Computed values

Crystal  Case  Functional  Remark  Result
CHCHCCH(a) → C<sub>2</sub>H<sub>2</sub>(a) + CHC(a) on the iridium (100) surface  -  rev-vdW-DF2  this method missed its lab check  activation energy from the adsorbed reactant 1.20 eV
dissociation of adsorbed Rh(CH<sub>2</sub>CHCH<sub>2</sub>)(CO)<sub>2</sub> into adsorbed Rh(CH<sub>2</sub>CHCH)(CO)<sub>2</sub> and H on NH-precovered Rh(211) (7.5 NH per nm²)  periodic surface cell of 1.07 square nanometres  RPBE//rev-vdW-DF2  the layer rearranges into a higher form than its reference, and a lower one may exist  activation energy from the adsorbed reactant 1.20 eV; apparent activation energy relative to the gas-phase reactant 1.19 eV
bond-breaking step HCOOH* → HCOO* + H* on chlorine-precovered ruthenium (0001), 5.9 Cl nm⁻²  periodic surface cell of 1.02 square nanometres  RPBE//rev-vdW-DF2  -  activation energy from the adsorbed reactant 0.52 eV; activation barrier for the back reaction starting from separately adsorbed products 0.93 eV; change in transition-state energy from the clean surface, with both energies relative to the gas 0.27 eV
reaction MoCp2Cl2* → MoCp2Cl* + Cl* on Mo(110) precovered with 11.4 Si per nm²  periodic surface cell of 1.75 square nanometres  rev-vdW-DF2  this method missed its lab check on clean surfaces' barriers; the surface itself rearranges  activation energy from the adsorbed reactant 0.22 eV
reaction AlH(Me-amd)* → Al(Me-amd)* + H* on Al/Ru-terminated RuAl(110)  Me-amd: N,N'-dimethylacetamidinate  RPBE//rev-vdW-DF2  the top lies below the separated reactants or products  activation energy from the adsorbed reactant 0.07 eV